First-principles data

crystal; symmetry; functional; remark; result
rhombohedral CsRb2TlCl6; R3; PBEsol; -; "modulus of rigidity (Hill average) 4.60 GPa; Hill Young's modulus EH 12.47 GPa; second-order elastic constant C11 23.90 GPa; second-order elastic constant C12 15.15 GPa; second-order elastic constant C13 11.52 GPa"
tetragonal Ti2NbSn; P4/mmm; PET-OMat-S (machine-learned potential); -; "modulus of rigidity (Hill average) 52.66 GPa; Hill Young's modulus EH 137.4 GPa; second-order elastic constant C11 167.0 GPa; second-order elastic constant C12 111.7 GPa; second-order elastic constant C13 76.30 GPa; second-order elastic constant C33 194.5 GPa"
monoclinic Cd2Si2PSb2As; C2; MACE-MPA-0 (machine-learned potential); -; "modulus of rigidity (Hill average) 18.19 GPa; Hill Young's modulus EH 48.85 GPa; Γ-point frequency of the computational cell's topmost phonon branch 358.9 cm⁻¹; excess enthalpy over a mechanical mixture of C2 Cd2Si2PAs3 and C2 Cd2Si2PSb3 22.51 meV/atom; νH 0.343; polycrystalline longitudinal elastic wave velocity vl 3.959 km s⁻¹"
orthorhombic TiAuAl; Immm; PET-OMAD-S (machine-learned potential); -; "modulus of rigidity (Hill average) 55.92 GPa; Hill Young's modulus EH 146.8 GPa; νH 0.313; polycrystalline longitudinal elastic wave velocity vl 4.656 km s⁻¹; vt (polycrystal) 2.430 km s⁻¹; θD^el 322.0 K"
LaTiSi3; P63/mmc; PET-OMAD-S (machine-learned potential); -; "modulus of rigidity (Hill average) 62.69 GPa; Hill Young's modulus EH 156.7 GPa; second-order elastic constant C11 213.9 GPa; second-order elastic constant C12 79.12 GPa; second-order elastic constant C13 46.31 GPa; second-order elastic constant C33 177.8 GPa"
orthorhombic Al2B3N4As; Imm2; PET-OMAD-S (machine-learned potential); -; "modulus of rigidity (Hill average) 146.1 GPa; Hill Young's modulus EH 359.7 GPa; νH 0.231; empirical-model Hv 22.06 GPa; polycrystalline longitudinal elastic wave velocity vl 10.23 km s⁻¹; vt (polycrystal) 6.049 km s⁻¹"
tetragonal TaWMo3; I4mm; SevenNet-0 (machine-learned potential); -; "modulus of rigidity (Hill average) 23.78 GPa; Hill Young's modulus EH 69.02 GPa; second-order elastic constant C11 298.0 GPa; second-order elastic constant C12 221.9 GPa; second-order elastic constant C13 207.6 GPa; second-order elastic constant C33 264.6 GPa"
HgSbO2I; P21/m; r2SCAN; -; "modulus of rigidity (Hill average) 12.21 GPa; Hill Young's modulus EH 30.36 GPa; νH 0.243; polycrystalline longitudinal elastic wave velocity vl 2.340 km s⁻¹; vt (polycrystal) 1.363 km s⁻¹"
triclinic AuSeCl; P-1; LDA; -; "modulus of rigidity (Hill average) 11.86 GPa; Hill Young's modulus EH 31.45 GPa; νH 0.326"
CdHg5S4Te2; P3m1; SevenNet-0 (machine-learned potential); -; "modulus of rigidity (Hill average) 9.64 GPa; Hill Young's modulus EH 26.81 GPa; second-order elastic constant C11 51.60 GPa; second-order elastic constant C12 34.74 GPa; second-order elastic constant C13 31.58 GPa; second-order elastic constant C33 66.75 GPa"
triclinic RbHgBiBr3Cl3; P1; MACE-MPA-0 (machine-learned potential); -; "modulus of rigidity (Hill average) 3.48 GPa; Hill Young's modulus EH 8.71 GPa; Γ-point frequency of the computational cell's topmost phonon branch 235.4 cm⁻¹; excess enthalpy over a mechanical mixture of P312 RbHgBiBr6 and P312 RbHgBiCl6 -2.599 meV/atom; νH 0.253; polycrystalline longitudinal elastic wave velocity vl 1.630 km s⁻¹"
trigonal In5GaP5As; P3m1; GFN1-xTB (tight binding); -; "modulus of rigidity (Hill average) 23.35 GPa; Hill Young's modulus EH 62.68 GPa; second-order elastic constant C11 98.58 GPa; second-order elastic constant C12 51.55 GPa; second-order elastic constant C13 44.52 GPa; second-order elastic constant C33 117.5 GPa"
cubic CdAu2Sn; Fm-3m; PET-OMat-S (machine-learned potential); -; "modulus of rigidity (Hill average) 1.31 GPa; Hill Young's modulus EH 3.92 GPa; second-order elastic constant C11 68.92 GPa; second-order elastic constant C12 68.56 GPa; second-order elastic constant C44 3.57 GPa; νH 0.490"
MgYPt2; P4/mmm; PET-MAD-S 1.6 (machine-learned potential); -; "modulus of rigidity (Hill average) 35.39 GPa; Hill Young's modulus EH 95.33 GPa; second-order elastic constant C11 129.8 GPa; second-order elastic constant C12 82.12 GPa; second-order elastic constant C13 93.85 GPa; second-order elastic constant C33 138.8 GPa"
SnGe2Te6; C2/c; PBEsol; -; "modulus of rigidity (Hill average) 9.10 GPa; Hill Young's modulus EH 23.17 GPa; νH 0.274; polycrystalline longitudinal elastic wave velocity vl 2.272 km s⁻¹; vt (polycrystal) 1.268 km s⁻¹"
monoclinic Y4N2S2Se; C2/m; PET-OMat-S (machine-learned potential); -; "modulus of rigidity (Hill average) 41.67 GPa; Hill Young's modulus EH 105.5 GPa; νH 0.266; polycrystalline longitudinal elastic wave velocity vl 5.431 km s⁻¹; vt (polycrystal) 3.069 km s⁻¹; θD^el 362.9 K"
hexagonal ZrAgAl; P-6m2; PET-OMAD-S (machine-learned potential); -; "modulus of rigidity (Hill average) 45.39 GPa; Hill Young's modulus EH 118.9 GPa; second-order elastic constant C11 190.2 GPa; second-order elastic constant C12 72.00 GPa; second-order elastic constant C13 86.02 GPa; second-order elastic constant C33 105.5 GPa"
Pd3ZnO6; Cmmm; PET-OMat-S (machine-learned potential); -; "modulus of rigidity (Hill average) 60.46 GPa; Hill Young's modulus EH 162.3 GPa; νH 0.343; polycrystalline longitudinal elastic wave velocity vl 5.988 km s⁻¹; vt (polycrystal) 2.930 km s⁻¹; θD^el 436.2 K"
monoclinic PbCd3TeSSe2; Cm; PBEsol; -; "modulus of rigidity (Hill average) 10.98 GPa; Hill Young's modulus EH 29.25 GPa; νH 0.332; polycrystalline longitudinal elastic wave velocity vl 2.680 km s⁻¹; vt (polycrystal) 1.344 km s⁻¹"
tetragonal palladium(II) oxide; -; PBEsol; -; "modulus of rigidity (Hill average) 35.81 GPa; Hill Young's modulus EH 100.9 GPa; second-order elastic constant C11 238.8 GPa; second-order elastic constant C12 109.9 GPa; second-order elastic constant C13 172.3 GPa; second-order elastic constant C33 347.3 GPa"
cubic RuNiCuGa; F-43m; PET-OMat-S (machine-learned potential); -; "modulus of rigidity (Hill average) 61.20 GPa; Hill Young's modulus EH 165.5 GPa; second-order elastic constant C11 220.6 GPa; second-order elastic constant C12 169.2 GPa; second-order elastic constant C44 108.0 GPa; νH 0.352"
MoRh2Cu; Pmmm; PET-OMat-S (machine-learned potential); -; "modulus of rigidity (Hill average) 106.3 GPa; Hill Young's modulus EH 275.2 GPa; νH 0.295; polycrystalline longitudinal elastic wave velocity vl 5.792 km s⁻¹; vt (polycrystal) 3.124 km s⁻¹; θD^el 431.5 K"
monoclinic CdSbI; P2_1/m; optB88-vdW; doubtful: the cell is unstable against strain in DFT; "modulus of rigidity (Hill average) 8.66 GPa; Hill Young's modulus EH 22.44 GPa; νH 0.295"
monoclinic Pb6Bi3IBr2; C2/m; PBEsol; -; "modulus of rigidity (Hill average) 17.11 GPa; Hill Young's modulus EH 44.05 GPa; νH 0.287; polycrystalline longitudinal elastic wave velocity vl 2.562 km s⁻¹; vt (polycrystal) 1.401 km s⁻¹; θD^el 143.2 K"